Within DFT (PBEsol), Ru₄Cu₃Al₃ in C2/m, monoclinic is found to have a cell volume per atom of 12.8 A^3/atom.